At the MGGAC level, the calcium lead fluoride CaPbF$_{6}$ (No. 148) shows a calculated band gap of 3.91 eV.
At the DFT (r2SCAN) level, Ca2MoO5 (C2) shows a calculated band gap of 3.32 eV.
At the AM05 level, BaSrIrNiO$_{6}$ (No. 216) shows a largest spin moment on one atom of 1.645 μB.
At the r²SCAN+D3(BJ)-ATM level, the indium gallium aluminum arsenide InGa$_{2}$Al$_{3}$As$_{6}$ (No. 156) ((0001) plane strained biaxially by +1.5%) shows an energy relative to the unstrained cell of 5.380 meV/atom and a mean in-plane stress, positive in tension of 2.387 GPa.
According to DFT-PBEsol, CaAgAsO$_{4}$ (No. 82) has a formation energy of -1.60 eV per atom.
At the PBEsol+D3(BJ)-ATM level, GaAlBSb3 (Imm2) shows a shear modulus (Hill average) of 36.21 GPa, a Young's modulus (Hill average) of 92.55 GPa, a Poisson's ratio (Hill average) of 0.278, a Vickers hardness (empirical estimate) of 5.467 GPa, a longitudinal speed of sound in a polycrystal of 4.671 km/s and a transverse speed of sound in a polycrystal of 2.590 km/s.
At the SevenNet-l3i5 (machine-learned potential) level, RbKCaH4 (I4mm) (+5.4% shear strain between [001] and [100]) shows an energy relative to the unstrained cell of 2.525 meV/atom and a shear stress of 0.715 GPa.
At the WC level, the yttrium platinum silicide Y$_{2}$PtSi (No. 38) shows a volume of 21.7 Å³ per atom.
At the rVV10 level, MgVI$_{3}$Br (No. 12) shows a magnetic moment of 0.50 μB per atom.
At the hybrid DFT (HSE06) level, In4GaPAs4 (R3m) shows a calculated smallest direct gap of 0.550 eV.
According to hybrid DFT (HSE06), the scandium gallium yttrium nitride ScGaY$_{2}$N$_{4}$ (No. 65) has a calculated smallest direct gap of 1.695 eV.
According to hybrid DFT (HSE06), the Mn-Co-Sn compound MnCo$_{2}$Sn$_{3}$ (No. 65) ((100) plane strained biaxially by +2%) (remark: doubtful: it relaxed to a cell whose proportions differ from the given one's by over 8%) has a volume of 20.2 Å³ per atom.
According to Tersoff (force field), SiGe (No. 186) (ε$_{biax}$ = +1% in the (10$\bar{1}$0) plane, all other strains zero) has a lowest optical phonon at the zone centre (negative if imaginary) of 86.70 cm⁻¹.
According to DFT (r2SCAN), the Ti-Rh compound TiRh$_{5}$ (No. 65) (+2% [001] uniaxial strain) has a volume of 14.0 Å³ per atom.
According to optPBE-vdW, the Mo-Ni-Ga compound MoNiGa (No. 107) (keeping the TaNiGa lattice) has a density of states within about 0.2 eV of the Fermi level of 0.689 states/eV per atom, a mean Fermi velocity of 3.503 10⁵ m/s, a Drude plasma energy (mean over directions) of 4.532 eV, a Drude plasma energy (in the basal plane) of 4.898 eV, a Drude plasma energy (along c) of 3.691 eV and a resistivity times mean free path, ρλ (mean over directions) of 10.36 10⁻¹⁶ Ω m².
At the hybrid DFT (HSE06) level, the molybdenum nitride Mo$_{3}$N (No. 182) (keeping the Ti$_{3}$N lattice) shows a lowest optical phonon at the zone centre (negative if imaginary) of 71.53 cm⁻¹.
According to r²SCAN+rVV10, La2NiInC (P4/mmm) has a density of states within about 0.2 eV of the Fermi level of 0.863 states/eV per atom.
At the DFT-PBEsol level, the rubidium manganese iodide Rb$_{2}$MnI$_{4}$ (No. 139) shows a formation energy of -1.17 eV per atom.
According to PET-OMAD-S (machine-learned potential), MgHg4SeTe4 (Imm2) has a shear modulus (Hill average) of 12.07 GPa, a Young's modulus (Hill average) of 32.99 GPa, a Poisson's ratio (Hill average) of 0.366, a longitudinal speed of sound in a polycrystal of 2.830 km/s, a transverse speed of sound in a polycrystal of 1.301 km/s and an elastic Debye temperature of 136.1 K.
At the rMS-RPBEl level, WHfSi2 (Imm2) shows a density of states within about 0.2 eV of the Fermi level of 0.327 states/eV per atom and a mean Fermi velocity of 5.674 10⁵ m/s.
According to GAM, Hf5ZrGa3N3 (Cm) has a density of states within about 0.4 eV of the Fermi level of 0.341 states/eV per atom and an energy of mixing from Hf2GaN and Zr2GaN in the R3m structure of 0.326 meV/atom.
At the hybrid DFT (HSE06) level, the lanthanum yttrium oxide LaYO$_{3}$ (No. 156) ((0001) plane strained biaxially by -1.5%) shows a calculated smallest direct gap of 5.994 eV.
According to DFT-PBEsol, beta-Sn3N4 (P63/m) (remark: without LO-TO splitting) has a highest zone-center phonon of 758 cm⁻¹.
According to HSEsol, the calcium tin bromide CaSnBr$_{4}$ (No. 12) has a calculated smallest direct gap of 3.307 eV.
At the M08-SO level, the lead silver sulfide PbAg$_{2}$S$_{2}$ (No. 164) (keeping the BaAg$_{2}$S$_{2}$ lattice) shows a calculated smallest direct gap of 2.983 eV.
At the hybrid DFT (HSE06) level, CuNbF6 (Fm-3m) shows a lattice constant a of 8.269 Å, a density of 3.178 g/cm³ and a mean distance to the nearest neighbour of 1.941 Å.
According to hybrid DFT (HSE06), MgCN$_{2}$ (No. 166) ((0001) plane strained biaxially by +2.25%) has a volume of 11.3 Å³ per atom.
According to DFT-PBEsol, ZrW2S2Se4 (C2) (remark: doubtful: it includes the strain energy of another functional's geometry) has a formation energy of -0.73 eV per atom.
According to PET-OMat-S (machine-learned potential), the Ta-Ir-Pt-Ni compound TaIrPtNi (No. 119) (remark: without LO-TO splitting) has a highest zone-center phonon of 195 cm⁻¹.
According to MACE-MPA-0 (machine-learned potential), the Sc-Pt-Zn compound ScPt$_{2}$Zn (No. 139) has a bulk modulus of 165 GPa.
At the DFT (r2SCAN) level, Pb2SeS3 (Pm) shows a formation energy of -0.38 eV per atom.
At the optB88-vdW level, the hafnium tantalum niobium carbide HfTa$_{4}$NbC$_{6}$ (No. 156) shows a density of states within about 0.4 eV of the Fermi level of 0.305 states/eV per atom.